DFT results

bare (111) face of copper, reaction Et2S → C2H5S* + C2H5* (Et2S = diethyl sulfide), 0.88 nm² cell, gas at 10 Pa | transition-state theory on rev-vdW-DF2//r2SCAN+rVV10 (remark: this method missed its lab check on sticking probabilities; a structure isn't fully relaxed; with estimated vibrations) | decadic logarithm of the rate coefficient in s⁻¹ for reaction out of the adsorbed state at 250 °C: 0.2
bare (0001) face of ruthenium, reaction Hf(NMe2)4 → Hf(NMe2)3* + NMe2* (Hf(NMe2)4 = tetrakis(dimethylamido)hafnium) at a full inhibitor layer of N,N-dimethylaniline (bound by PhNMe2 → C8H10N* + ½ H2; 1.9 per nm²), 1.57 nm² cell, gas at 10 Pa | transition-state theory on optB88-vdW//r2SCAN+rVV10 (remark: not checked against measurements; from a constrained structure, not a true saddle; the inhibitors move aside, over an unknown barrier; with estimated vibrations) | decadic logarithm of the rate coefficient in s⁻¹ for reaction out of the adsorbed state at 250 °C: -13.6
a-HfO$_{2}$ with an OH site density of 6.7 sites/nm², reaction O-H* + Hf(NMe2)4 → O-Hf(NMe2)3* + HNMe2 (Hf(NMe2)4 = tetrakis(dimethylamido)hafnium) at a full inhibitor layer of 3-hexyne (bound by hexyne + H* → C6H11*; 2.5 per nm²), 1.19 nm² cell, gas at 10 Pa | transition-state theory on HSE06-D3(BJ)//r2SCAN+rVV10 (remark: not checked against measurements; a surface atom is drawn up, over an unknown barrier; an unconfirmed saddle; one patch of a glass that a learned potential made; the top may be a constrained point on the way into the layer; with estimated vibrations) | decadic logarithm of the rate coefficient in s⁻¹ for reaction out of the adsorbed state at 250 °C: -6.8
amorphous SiO2 with 4.1 OH per nm², carrying the product of O-H* + Mo(PhEt)2 → O-Mo(PhEt)(PhEt·H)*, reaction Mo(PhEt)(PhEt·H)* + H2 → Mo(PhEt·H)(H2)* + PhEt (with the co-reactant's H-H bond parted), 1.45 nm² cell, gas at 10 Pa | transition-state theory on rev-vdW-DF2//r2SCAN+rVV10 (remark: not checked against measurements; a lower path may exist; one patch of a glass that a learned potential made; the precursor's own reaction is doubtful; the slab has a lower form; with estimated vibrations) | decadic logarithm of the rate coefficient in s⁻¹ for reaction out of the adsorbed state at 250 °C: 0.3
amorphous TiO2 with 4.1 OH per nm², reaction HfCp2Me2 → Hf(C5H5)2Me* + Me* (HfCp2Me2 = bis(cyclopentadienyl)dimethylhafnium), 1.46 nm² cell, gas at 10 Pa | transition-state theory on rev-vdW-DF2//r2SCAN+rVV10 (remark: this method missed its lab check on sticking probabilities; a lower path may exist; one patch of a glass that a learned potential made; with estimated vibrations) | decadic logarithm of the rate coefficient in s⁻¹ for reaction out of the adsorbed state at 250 °C: 5.7
amorphous Si$_{3}$N$_{4}$ with surface densities of 4.3 NH$_{2}$ and 4.3 NH per nm², reaction OctPO3H2 → C8H18O3P* + H* (by O-H scission, opening one of the surface's Si-N bonds; OctPO3H2 = octylphosphonic acid), 2.33 nm² cell, gas at 10 Pa | transition-state theory on optB88-vdW//r2SCAN+rVV10 (remark: r2SCAN+rVV10 missed its lab check on sticking probabilities; a higher saddle may lie on the way; its edge-sharing tetrahedra may be unusually reactive; one patch of a glass that a learned potential made; the slab has a lower form) | decadic logarithm of the rate coefficient in s⁻¹ for reaction out of the adsorbed state at 250 °C: 12.1
bare Mo(110), reaction AlEt3 → AlEt2* + Et* (AlEt3 = triethylaluminium), 1.12 nm² cell, gas at 10 Pa | transition-state theory on rev-vdW-DF2//r2SCAN+rVV10 (remark: this method missed its lab check on sticking probabilities) | decadic logarithm of the rate coefficient in s⁻¹ for reaction out of the adsorbed state at 250 °C: 12.0
Cu$_{2}$O(100) with a bridging OH density of 5.6 nm⁻², as a model of the native oxide on Cu, reaction Ru(C6H6)(chd) → Ru(C6H6)* + chd (Ru(C6H6)(chd) = (benzene)(1,3-cyclohexadiene)ruthenium), 1.43 nm² cell, gas at 10 Pa | transition-state theory on HSE06-D3(BJ)//r2SCAN+rVV10 (remark: r2SCAN+rVV10 missed its lab check on sticking probabilities; a lower path may exist; from a constrained structure, not a true saddle; with estimated vibrations) | decadic logarithm of the rate coefficient in s⁻¹ for reaction out of the adsorbed state at 250 °C: -15.0
bare (110) face of tungsten, reaction [C4H9N]H* + HfCp(NMe2)3 → [C4H9N]Hf(C5H5)(NMe2)2* + HNMe2 (HfCp(NMe2)3 = (cyclopentadienyl)tris(dimethylamido)hafnium) at a full inhibitor layer of butylamine (bound by BuNH2 → C4H10N* + ½ H2; 6.1 per nm²), 1.48 nm² cell, gas at 10 Pa | transition-state theory on rev-vdW-DF2//r2SCAN+rVV10 (remark: not checked against measurements; from a constrained structure, not a true saddle; with estimated vibrations) | decadic logarithm of the rate coefficient in s⁻¹ for reaction out of the adsorbed state at 250 °C: -113.2
amorphous Al2O3 with 7.2 OH per nm², reaction O-[C3H9Si]* + WCl5 → O-WCl4* + [C3H9Si]Cl at a full inhibitor layer of (dimethylamino)trimethylsilane (bound by SiMe3(NMe2) + H* → SiC3H9* + C2H7N; 2.7 per nm²), less one molecule per cell,, 1.11 nm² cell, gas at 10 Pa | transition-state theory on rev-vdW-DF2//r2SCAN+rVV10 (remark: not checked against measurements; one patch of a glass that a learned potential made; the slab has a lower form; with estimated vibrations) | decadic logarithm of the rate coefficient in s⁻¹ for reaction out of the adsorbed state at 400 °C: 1.8
bare TiN(100), reaction toluidine → C7H8N* + H* (by C-H scission, with the H going to the surface's N; toluidine = p-toluidine), 1.16 nm² cell, gas at 10 Pa | transition-state theory on rev-vdW-DF2//r2SCAN+rVV10 (remark: this method missed its lab check on sticking probabilities; with estimated vibrations) | decadic logarithm of the rate coefficient in s⁻¹ for reaction out of the adsorbed state at 250 °C: 2.0
Si(100)-(2×1) with H-Si-Si-H surface dimers (one H per dimer atom), reaction B2H6 → B2H5* + H* (opening one of the surface's Si-Si bonds), 1.18 nm² cell, gas at 10 Pa | transition-state theory on rev-vdW-DF2//r2SCAN+rVV10 (remark: this method missed its lab check on sticking probabilities; a lower path may exist; with estimated vibrations) | decadic logarithm of the rate coefficient in s⁻¹ for reaction out of the adsorbed state at 250 °C: -13.8
hydroxylated monoclinic ZrO2(-111), with 4.5 bridging OH per nm², reaction O-H* + MoCl5 → O-MoCl4* + HCl at a full inhibitor layer of butanethiol (bound by BuSH + OH* → C4H9S* + H2O; 3.0 per nm²), 1.33 nm² cell, gas at 10 Pa | transition-state theory on HSE06-D3(BJ)//r2SCAN+rVV10 (remark: not checked against measurements; from a constrained structure, not a true saddle; with estimated vibrations) | decadic logarithm of the rate coefficient in s⁻¹ for reaction out of the adsorbed state at 400 °C: 0.6